Computed values

When La4FeOsRh2Si8 (Cm) is calculated with r²SCAN, the crystal density is 6.806 g/cc, the average nearest-neighbor distance ⟨dNN⟩ is 2.562 Å, the length of lattice vector a is 8.488 Å, the unit-cell parameter b is 8.208 Å, the c-axis lattice parameter is 8.888 Å and the lattice angle β of the conventional cell is 103.8 °.

When monoclinic Ge2Mg2Se2STe (Cm) is calculated with HSE06, the crystal density is 4.682 g/cc, the average nearest-neighbor distance ⟨dNN⟩ is 2.594 Å, the length of lattice vector a is 13.41 Å, the unit-cell parameter b is 3.943 Å, the c-axis lattice parameter is 6.924 Å and the lattice angle β of the conventional cell is 97.76 °.

When monoclinic Mn3FeCo10 (Pm) is calculated with PBEsol, the crystal density is 9.314 g/cc, the average nearest-neighbor distance ⟨dNN⟩ is 2.422 Å, the length of lattice vector a is 4.231 Å, the unit-cell parameter b is 2.442 Å, the c-axis lattice parameter is 14.05 Å and the lattice angle β of the conventional cell is 95.78 °.

When Ta12OsRu3 (I4/mmm) is calculated with r²SCAN, the crystal density is 16.38 g/cc, the average nearest-neighbor distance ⟨dNN⟩ is 2.785 Å, the length of lattice vector a is 6.411 Å, the c-axis lattice parameter is 13.15 Å, the average nearest-neighbor distance around Ru (CN = 8) is 2.771 Å and the average nearest-neighbor distance around Os (CN = 8) is 2.772 Å.

We ran HSE06 on triclinic Cs2Rb2AgAu3S2Se2 (P1) (remark: doubtful: the cells may differ in a second way, such as a distortion that only some of them made, so their differences needn't come from the stated change) and found that its crystal density is 4.810 g/cc.

When rhombohedral LuGaO3 (R-3c) is calculated with PBEsol, the crystal density is 9.045 g/cc, the average nearest-neighbor distance ⟨dNN⟩ is 2.003 Å, the length of lattice vector a is 5.402 Å, the c-axis lattice parameter is 12.76 Å and the average nearest-neighbor distance around Lu (CN = 3) is 2.157 Å. In experiments on LuGaO3 (phase not stated), the density is 8.8 g/cm³.

When monoclinic BaCu2InSeS3 (Cm) is calculated with r²SCAN, the crystal density is 4.990 g/cc, the average nearest-neighbor distance ⟨dNN⟩ is 2.505 Å, the length of lattice vector a is 8.406 Å, the unit-cell parameter b is 9.345 Å, the c-axis lattice parameter is 6.288 Å and the lattice angle β of the conventional cell is 131.7 °.

We ran r²SCAN on triclinic CsRbLi2SiO4 (P-1) and found that its crystal density is 4.021 g/cc, its average nearest-neighbor distance ⟨dNN⟩ is 1.991 Å, its length of lattice vector a is 5.527 Å, its unit-cell parameter b is 5.737 Å, its c-axis lattice parameter is 8.811 Å and its average nearest-neighbor distance around Rb (CN = 5) is 2.925 Å.

When Ba4SnTe3S12 (Pm) is calculated with PBEsol, the crystal density is 4.585 g/cc, the average nearest-neighbor distance ⟨dNN⟩ is 2.609 Å, the length of lattice vector a is 6.767 Å, the unit-cell parameter b is 6.877 Å, the c-axis lattice parameter is 11.17 Å and the lattice angle β of the conventional cell is 90.02 °.

When YNiAlGa (Cmc21) is calculated with r²SCAN, the crystal density is 5.821 g/cc, the average nearest-neighbor distance ⟨dNN⟩ is 2.545 Å, the length of lattice vector a is 4.025 Å, the unit-cell parameter b is 10.27 Å, the c-axis lattice parameter is 6.740 Å and the average nearest-neighbor distance around Ga (CN = 4) is 2.514 Å.

We ran r²SCAN on orthorhombic Ga5N3SeS2 (Pmm2) and found that its crystal density is 5.185 g/cc, its average nearest-neighbor distance ⟨dNN⟩ is 2.067 Å, its length of lattice vector a is 3.385 Å, its unit-cell parameter b is 10.54 Å, its c-axis lattice parameter is 4.789 Å and its average nearest-neighbor distance around Se (CN = 2) is 2.355 Å.

We ran r²SCAN on orthorhombic Yb3Ag2HgGe3 (Amm2) and found that its crystal density is 10.09 g/cc, its average nearest-neighbor distance ⟨dNN⟩ is 2.814 Å, its c-axis lattice parameter is 7.196 Å, its average nearest-neighbor distance around Ag (CN = 12) is 3.088 Å and its average nearest-neighbor distance around Hg (CN = 12) is 3.113 Å.